1. O2 Sr1 (Immm, #71), (110) slab: r2SCAN surface energy 0.51 J m⁻²
2. AlS (P63/mmc): phonons at Γ and the response to a field (r²SCAN+rVV10) AMSET input static dielectric constant ε_0 7.2, effective energy of the polar optical phonons 55 meV
3. Al1 Nb1 O4 (P2/c, #13), (110) slab: r2SCAN surface energy 1.29 J m⁻²
4. Ba1 Cl2 F2 Pb1 (P4/nmm, #129): r²SCAN+rVV10 rigidity modulus 21 GPa, Young's modulus of elasticity 56 GPa